DFT results

At the AMSET without the carriers' screening of phonons (r2SCAN's bands fitted to HSE06's, with spin-orbit coupling) level, WCaRa₂O₆ in Fm3̄m, No. 225 (temperature: 900, bands: hse06, carriers: electrons, doping: 19) shows an AMSET thermopower at n = 10¹⁹ cm⁻³ and T = 900 K of -500 uV/K, an AMSET-calculated power factor (PF) at 900 K, maximised over electron concentration of 5.0 μW/(cm K²), an AMSET-calculated best-axis power factor (PF) at 900 K, maximized over electron concentration of 5.0 μW/(cm K²), an n-type power factor anisotropy at 900 K (AMSET, best-axis peak over worst-axis value at the same doping) of 1.0 and a peak n-type ZT at 900 K with an assumed lattice thermal conductivity of 0.37.
At the AMSET without the carriers' screening of phonons (r2SCAN's bands fitted to HSE06's, with spin-orbit coupling) level, V₂O₅ (vanadium pentoxide) in P4/n, No. 85 (temperature: 900, bands: hse06, carriers: electrons, doping: 19) shows an AMSET thermopower at n = 10¹⁹ cm⁻³ and T = 900 K of -492 uV/K, an AMSET-calculated power factor (PF) at 900 K, maximised over electron concentration of 5.7 μW/(cm K²), an AMSET-calculated best-axis power factor (PF) at 900 K, maximized over electron concentration of 8.5 μW/(cm K²), an n-type power factor anisotropy at 900 K (AMSET, best-axis peak over worst-axis value at the same doping) of 269.1 and a peak n-type ZT at 900 K with an assumed lattice thermal conductivity of 0.41.
At the AMSET without the carriers' screening of phonons (r2SCAN's bands fitted to HSE06's, with spin-orbit coupling) level, Ca₆CBi₂ in Fm3̄m, No. 225 (temperature: 900, bands: hse06, carriers: electrons, doping: 19) shows an AMSET thermopower at n = 10¹⁹ cm⁻³ and T = 900 K of -375 uV/K, an AMSET-calculated power factor (PF) at 900 K, maximised over electron concentration of 36.0 μW/(cm K²), an AMSET-calculated best-axis power factor (PF) at 900 K, maximized over electron concentration of 36.0 μW/(cm K²), an n-type power factor anisotropy at 900 K (AMSET, best-axis peak over worst-axis value at the same doping) of 1.0 and a peak n-type ZT at 900 K with an assumed lattice thermal conductivity of 0.85.
According to AMSET without the carriers' screening of phonons (r2SCAN's bands fitted to HSE06's, with spin-orbit coupling), CaPo (calcium polonide) in P6₃/mmc, No. 194 (temperature: 900, bands: hse06, carriers: electrons, doping: 19) has an AMSET thermopower at n = 10¹⁹ cm⁻³ and T = 900 K of -443 uV/K, an AMSET-calculated power factor (PF) at 900 K, maximised over electron concentration of 17.2 μW/(cm K²), an AMSET-calculated best-axis power factor (PF) at 900 K, maximized over electron concentration of 19.9 μW/(cm K²), an n-type power factor anisotropy at 900 K (AMSET, best-axis peak over worst-axis value at the same doping) of 1.7 and a peak n-type ZT at 900 K with an assumed lattice thermal conductivity of 0.87.
According to AMSET without the carriers' screening of phonons (r2SCAN's bands fitted to HSE06's, with spin-orbit coupling), HfCuTlS₃ in Cmcm, No. 63 (temperature: 900, bands: hse06, carriers: electrons, doping: 19) has an AMSET thermopower at n = 10¹⁹ cm⁻³ and T = 900 K of -582 uV/K, an AMSET-calculated power factor (PF) at 900 K, maximised over electron concentration of 17.5 μW/(cm K²), an AMSET-calculated best-axis power factor (PF) at 900 K, maximized over electron concentration of 47.6 μW/(cm K²), an n-type power factor anisotropy at 900 K (AMSET, best-axis peak over worst-axis value at the same doping) of 56.1 and a peak n-type ZT at 900 K with an assumed lattice thermal conductivity of 1.03.
According to AMSET without the carriers' screening of phonons (r2SCAN's bands fitted to HSE06's, with spin-orbit coupling), Mo₂KO₄ in P1̄, No. 2 (temperature: 900, bands: hse06, carriers: electrons, doping: 19) has an AMSET thermopower at n = 10¹⁹ cm⁻³ and T = 900 K of -602 uV/K, an AMSET-calculated power factor (PF) at 900 K, maximised over electron concentration of 2.6 μW/(cm K²), an AMSET-calculated best-axis power factor (PF) at 900 K, maximized over electron concentration of 7.0 μW/(cm K²), an n-type power factor anisotropy at 900 K (AMSET, best-axis peak over worst-axis value at the same doping) of 200.4 and a peak n-type ZT at 900 K with an assumed lattice thermal conductivity of 0.22.